DFT results

Crystal & Symmetry & Case & Method & Remark & Result \\
\hline
monoclinic C₄HfTaV₂ & C2/m, monoclinic & [100] axis strained uniaxially by +1.5% & r2SCAN & - & strain energy Es 3.471 meV/atom; tension-positive uniaxial stress 7.351 GPa \\
In2Ge2O7 & Fd-3m & +1.2% uniaxial strain along [110] & r2SCAN & - & strain energy Es 0.964 meV/atom; tension-positive uniaxial stress 2.621 GPa \\
orthorhombic AlBi₂Ga & Pmm2, orthorhombic & biaxial ε∥ = -3%, (001) plane & BEEF-vdW & doubtful & strain energy Es 11.09 meV/atom \\
rhombohedral GeMgO₃ & R3, rhombohedral & biaxial ε∥ = -3.6%, (0001) plane & r2SCAN & - & strain energy Es 37.85 meV/atom; direction-averaged in-plane stress σip (positive for tension) -18.13 GPa \\
wurtzite InSb & P63mc & +2.25% shear strain between [11-20] and [0001] & vdW-DF3-opt2 & - & strain energy Es 0.825 meV/atom; shear stress component 0.329 GPa \\
trigonal Ga₆NP₅ & P3m1, trigonal & biaxial ε∥ = +0.5%, (0001) plane & r2SCAN & - & strain energy Es 0.592 meV/atom; direction-averaged in-plane stress σip (positive for tension) 1.037 GPa \\
cubic Br₆Tl₂W & Fm3̄m, cubic & biaxial ε∥ = -3%, (111) plane & PET-OMat-S (machine-learned potential) & - & strain energy Es 5.362 meV/atom; direction-averaged in-plane stress σip (positive for tension) -0.933 GPa \\
orthorhombic AgAu₂CuSn₂ & Immm, orthorhombic & [100] axis strained by +2%, remaining dimensions unchanged & PET-OMat-S (machine-learned potential) & - & strain energy Es 2.341 meV/atom; tension-positive uniaxial stress 1.894 GPa \\
orthorhombic CoNi₃Pd & Imm2, orthorhombic & [001] axis strained uniaxially by -1.2% & EAM (force field) & - & strain energy Es 0.670 meV/atom; tension-positive uniaxial stress -1.551 GPa \\
CdGa3 & Cmmm & +2% uniaxial strain along [010] & BEEF-vdW & doubtful & strain energy Es 1.060 meV/atom \\
Ru2Cu7Al3 & I-4m2 & +1% biaxial strain in the (001) plane & PET-OMat-S (machine-learned potential) & - & strain energy Es 0.371 meV/atom; direction-averaged in-plane stress σip (positive for tension) 0.413 GPa \\
ferroelectric LiO₃Ta & - & [11̄00] axis strained uniaxially by +1% & PBEsol & - & strain energy Es 0.518 meV/atom; tension-positive uniaxial stress 2.009 GPa \\
orthorhombic C₄N₄NbTa₆W & Fmm2, orthorhombic & [010] axis strained uniaxially by +2% & PET-OMat-S (machine-learned potential) & - & strain energy Es 7.058 meV/atom; tension-positive uniaxial stress 9.985 GPa \\
tetragonal O₄UY & P4/mmm, tetragonal & biaxial ε∥ = +1.6%, (001) plane & MACE-MPA-0 (machine-learned potential) & - & strain energy Es 9.196 meV/atom; direction-averaged in-plane stress σip (positive for tension) 6.983 GPa \\
hexagonal NaSbSr & P6₃/mmc, hexagonal & [11̄00] axis strained uniaxially by +0.5% & r2SCAN & - & strain energy Es 0.039 meV/atom; tension-positive uniaxial stress 0.092 GPa \\
rhombohedral AlCr₂O₆Sc & R3, rhombohedral & [0001] axis strained by +1.6%, remaining dimensions unchanged & rigid-ion Morse (force field) & - & strain energy Es 2.914 meV/atom; tension-positive uniaxial stress 5.813 GPa \\
CdGaSbS & R3m & +3% biaxial strain in the (11-20) plane, other dimensions held & SevenNet-l3i5+D3(BJ) (machine-learned potential) & - & strain energy Es 14.36 meV/atom; direction-averaged in-plane stress σip (positive for tension) 2.693 GPa \\
Th4N2Bi2SO & C222 & +1.5% biaxial strain in the (100) plane, other dimensions held & SevenNet-l3i5 (machine-learned potential) & - & strain energy Es 7.062 meV/atom; direction-averaged in-plane stress σip (positive for tension) 3.153 GPa \\
monoclinic AsGa₄NP₂ & Cm, monoclinic & [001] axis strained by +3%, remaining dimensions unchanged & PET-OMat-S (machine-learned potential) & - & strain energy Es 7.886 meV/atom; tension-positive uniaxial stress 4.392 GPa \\
tetragonal Ca₂HfO₆Ti & I4/m, tetragonal & [100] axis strained by +2.4%, remaining dimensions unchanged & PBEsol & - & strain energy Es 5.162 meV/atom; tension-positive uniaxial stress 6.124 GPa \\
orthorhombic Co₉Cu₅ & Amm2, orthorhombic & biaxial ε∥ = +1.2%, (001) plane & PBEsol & doubtful & strain energy Es 3.419 meV/atom \\
monoclinic As₂Nb & C2/m, monoclinic & biaxial ε∥ = -1%, (100) plane & SevenNet-l3i5+D3(BJ) (machine-learned potential) & - & strain energy Es 2.198 meV/atom; direction-averaged in-plane stress σip (positive for tension) -2.021 GPa \\
Ti3Te4 & R-3 & +2% biaxial strain in the (0001) plane & HSE06 & - & strain energy Es 2.511 meV/atom; direction-averaged in-plane stress σip (positive for tension) 0.914 GPa \\
monoclinic Ba₆CaMg₄Sr₅ & C2/m, monoclinic & under biaxial strain of +2% in the (010) plane, other dimensions fixed & PBEsol & doubtful & strain energy Es 3.239 meV/atom \\
Ga4P2AsSb & P3m1 & +3% biaxial strain in the (0001) plane & GFN1-xTB (tight binding) & - & strain energy Es 16.82 meV/atom; direction-averaged in-plane stress σip (positive for tension) 3.481 GPa \\
Mn3Ge & Pm-3m & +1.5% uniaxial strain along [001] & r2SCAN & doubtful & strain energy Es 1.190 meV/atom; tension-positive uniaxial stress 2.105 GPa \\
TaMo3 & Immm & +2% uniaxial strain along [001] & EAM (force field) & - & strain energy Es 5.525 meV/atom; tension-positive uniaxial stress 5.528 GPa \\
orthorhombic AlCr₅GaMo & Pmm2, orthorhombic & biaxial ε∥ = +2.4%, (001) plane & PET-MAD-S 1.6 (machine-learned potential) & - & strain energy Es 17.56 meV/atom; direction-averaged in-plane stress σip (positive for tension) 9.120 GPa \\
Cd2Be4Se3Te3 & P3m1 & +2.4% biaxial strain in the (0001) plane & GAM & - & strain energy Es 7.130 meV/atom; direction-averaged in-plane stress σip (positive for tension) 1.994 GPa \\
orthorhombic MgSe₄Sn₂Sr & Cmmm, orthorhombic & biaxial ε∥ = +1.5%, (100) plane & r2SCAN & - & strain energy Es 3.538 meV/atom; direction-averaged in-plane stress σip (positive for tension) 1.359 GPa \\
orthorhombic GePb₂SSn₂Te₄ & Imm2, orthorhombic & biaxial ε∥ = +1%, (001) plane & SevenNet-l3i5 (machine-learned potential) & - & strain energy Es 1.862 meV/atom; direction-averaged in-plane stress σip (positive for tension) 0.901 GPa \\
tetragonal CsO₄Rb₂Rh & I4̄m2, tetragonal & [001] axis strained uniaxially by -3% & CHGNet 0.3.0 (machine-learned potential) & - & strain energy Es 1.208 meV/atom; tension-positive uniaxial stress -0.521 GPa \\